CH$_3$C(N)NC(CH$_2$)O(a) → CH$_3$C(N)NC(CH)O(a) + H(a) on the Cu(111) facet; optB88-vdW//rev-vdW-DF2 (remark: the same calculation in rev-vdW-DF2 missed its lab check); E$_{TS}$ − E$_{IS}$, with the adsorbed reactant as initial state: 1.46 eV
reaction Ru(tmm)(CO)3* → Ru(CH2C(CH)CH2)(CO)3* + H* on Ru/Si-terminated CsCl-type RuSi(110) precovered with 2.4 tmm per nm², 1.7 nm² cell, tmm: trimethylenemethane; optB88-vdW//rev-vdW-DF2 (remark: the same calculation in rev-vdW-DF2 missed its lab check on clean surfaces' barriers); E$_{TS}$ − E$_{IS}$, with the adsorbed reactant as initial state: 1.34 eV; energy of the activated complex relative to the reactant in the gas phase: 0.58 eV; ΔΔE_TS (covered − clean, each vs. gas phase): 0.14 eV
the reaction CHOH* → HCO* + H* on Ni/Si-terminated NiSi(111); RPBE//rev-vdW-DF2; E$_{TS}$ − E$_{IS}$, with the adsorbed reactant as initial state: 0.48 eV
RuCl(CO)$_3$* → RuCl(CO)$_2$* + CO* on Ru(0001); optB88-vdW//rev-vdW-DF2 (remark: the same calculation in rev-vdW-DF2 missed its lab check; an earlier saddle may be higher); E$_{TS}$ − E$_{IS}$, with the adsorbed reactant as initial state: 0.50 eV
reaction Mo((CH3)3CN)2(HN(CH3)2)(N(CH3)2)(NH)* → Mo((CH3)3CN)2(N(CH3)2)(NH)* + HN(CH3)2* on Mo/N-terminated β-Mo2N(001); rev-vdW-DF2 (remark: this method missed its lab check); E$_{TS}$ − E$_{IS}$, with the adsorbed reactant as initial state: 0.10 eV
reaction cyclo[CH2CH2CH2CHCHCH]* → chd* + H* on Si-terminated C49-TiSi2(021) (axes a < c < b), chd: 1,3-cyclohexadiene; r2SCAN+rVV10//rev-vdW-DF2 (remark: the same calculation in rev-vdW-DF2 missed its lab check; the surface itself rearranges); E$_{TS}$ − E$_{IS}$, with the adsorbed reactant as initial state: 1.25 eV
reaction Rh(acac)(cod)* → Rh(cyclo[CH2CH2CHCHCH2CHCHCH])(acac)* + H* on Rh(111) precovered with 1.3 acac per nm², 1.57 nm² cell, acac: acetylacetonate, cod: 1,5-cyclooctadiene; RPBE//rev-vdW-DF2 (remark: the reactant is unbound in this method, so this means little); E$_{TS}$ − E$_{IS}$, with the adsorbed reactant as initial state: 1.22 eV
SiBr$_2$I* → SiBrI* + Br* on Si-terminated HfSi(210) (b < c < a); optB88-vdW//rev-vdW-DF2 (remark: the same calculation in rev-vdW-DF2 missed its lab check); E$_{TS}$ − E$_{IS}$, with the adsorbed reactant as initial state: 0.06 eV